{"formula": "Sn₂MnTiO₈", "sg": "Immm", "xc": "HSE", "net moment [μB/atom]": 0.25}
{"formula": "FeSbO4", "sg": "Cmmm", "xc": "PBEsol+U+SOC", "net moment [μB/atom]": 0.83}
{"formula": "Zn₃Al₃V₂", "sg": "C222", "xc": "WC", "net moment [μB/atom]": 0.00}
{"formula": "NiMnLuGe₂", "sg": "I4̄m2", "xc": "r²SCAN", "net moment [μB/atom]": 0.81}